Computed values

DFT-r2SCAN run on ErAgW2O8 in C2/m finished: elastic constant (C44) = 28.2 GPa, elastic constant (C55) = 61.0 GPa, elastic constant (C66) = 49.5 GPa, elastic constant (C15) = 11.2 GPa, elastic constant (C25) = 10.5 GPa, elastic constant (C35) = 3.2 GPa
DFT-r2SCAN run on LaNiPt2Al4 in R-3m, rhombohedral finished: states at Fermi level with spin-orbit coupling = 0.56 per eV per atom, cohesive energy with spin-orbit coupling = 5.03 eV/atom
DFT-r2SCAN run on CoNi2 in I41/amd, tetragonal finished: permittivity at 633 nm (ε1) = -12, permittivity at 633 nm (ε2) = 24
DFT-r2SCAN run on SrCaPt2 in P-6m2, hexagonal finished: colour CIELAB (L*) = 61, colour CIELAB (a*) = 12, colour CIELAB (b*) = -7, colour CIELAB (C*) = 14
DFT-r2SCAN run on Ca3Y3MnS8 in R-3m, rhombohedral finished: volume = 23.0 Å³/atom
r²SCAN+U run on Ba3U2VO9 in P-3m1, trigonal finished: electron density of states mass = 5.3 m_e, effective density of conduction states at 300 K = 3.1e+20 per cm³, distance to the next conduction band of its spin = 0.00 eV, hole mass = 7.4 m_e, hole density of states mass = 11 m_e, effective density of valence states at 300 K = 9.1e+20 per cm³
r²SCAN shifted to the HSE06 gap run on PbTbCuSe3 in Pnma, orthorhombic finished: refractive index at long wavelengths = 3.05, electronic permittivity = 9.32, refractive index at 589 nm = 3.53, birefringence at long wavelengths = 0.109, birefringence at 589 nm = 0.243, onset of direct absorption at 1 per μm = 2.19 eV
r²SCAN+U run on Mn3Cr2Si3O12 in Ia-3d, cubic finished: quadrupole coupling size (Cr) = 1.45 MHz, highest NQR line (Cr) = 0.727 MHz, field gradient Vzz (Si) = -1.75 ×10²¹ V/m², field gradient's asymmetry (Si) = 0.00, field gradient Vzz (O) = 5.61 ×10²¹ V/m², field gradient's asymmetry (O) = 0.44
DFT-r2SCAN run on Ga5Al6 in C2/m, monoclinic finished: colour CIELAB (L*) = 96, colour CIELAB (a*) = 0.00, colour CIELAB (b*) = 0.00, colour CIELAB (C*) = 0.00
r²SCAN+U+rVV10 run on MnCr2O8 in P-3 finished: effective density of valence states at 300 K = 5.4e+20 per cm³, distance to the next valence band of its spin = 0.01 eV, distance to the valence top of the other spin = 0.04 eV
DFT-r2SCAN run on NiPtSi2 in P4mm finished: absorption of a small sphere in water (400 to 700 nm) = 10 μm²/μm³, absorption of a small sphere in water (700 to 1350 nm) = 5.4 μm²/μm³
DFT-r2SCAN run on Pt5In in Cmmm finished: elastic constant (C44) = 90.4 GPa, elastic constant (C55) = 79.6 GPa, elastic constant (C66) = 58.8 GPa
DFT-r2SCAN run on CaAg4ZnGa2 in R-3m, rhombohedral finished: formation energy = -0.12 eV/atom
r²SCAN+U+rVV10 run on Na2MnI2Br2 in Cmmm finished: field gradient Vzz (Br) = 7.13 ×10²¹ V/m², field gradient's asymmetry (Br) = 0.03, quadrupole coupling size (Br) = 53.2 MHz, highest NQR line (Br) = 26.6 MHz
DFT-r2SCAN run on La8RhGa2 in C2/m, monoclinic finished: elastic constant (C44) = 21.3 GPa, elastic constant (C55) = 8.4 GPa, elastic constant (C66) = 21.6 GPa, elastic constant (C15) = -1.9 GPa, elastic constant (C25) = 1.3 GPa, elastic constant (C35) = -5.9 GPa
r²SCAN+rVV10 run on MgAl2Se4 in I-4, tetragonal finished: elastic constant (C11) = 58.1 GPa, elastic constant (C12) = 26.0 GPa, elastic constant (C13) = 35.0 GPa, elastic constant (C33) = 56.8 GPa, elastic constant (C44) = 33.5 GPa, elastic constant (C66) = 27.2 GPa
DFT-r2SCAN run on Li4Zn(NH2)6 in C2221, orthorhombic finished: bulk modulus = 22 GPa
DFT-r2SCAN run on CoSn2 in I4/mcm, tetragonal finished: states at the Fermi level = 0.29 per eV per atom
DFT-r2SCAN run on Mo2RhB2 in Immm finished: colour CIELAB (L*) = 82, colour CIELAB (a*) = -1, colour CIELAB (b*) = 3, colour CIELAB (C*) = 4
r²SCAN+rVV10 run on Y2SnAt2 in R-3m finished: nearest neighbours (Y–Sn) = 3.04 Å, nearest neighbours (Y–At) = 3.26 Å
DFT-r2SCAN run on RbCoMnSe3 in P21/m, monoclinic finished: formation energy = -0.81 eV/atom
DFT-r2SCAN run on Zn3In4 in P6/mmm, hexagonal finished: mean Bader charge (Zn) = -0.08 e, mean Bader charge (In) = 0.06 e
DFT-r2SCAN run on LaCoZn2 in R3m, rhombohedral finished: resistivity times mean free path along worst axis = 34.1 ×10⁻¹⁶ Ω m²
r²SCAN+rVV10 run on BaSrMgAs2 in Cmc21, orthorhombic finished: bulk over shear modulus = 1.57, longitudinal sound speed = 4.18 km/s, transverse sound speed = 2.45 km/s, mean sound speed = 2.72 km/s, Debye temperature = 260 K, minimum lattice thermal conductivity = 0.52 W/(m K)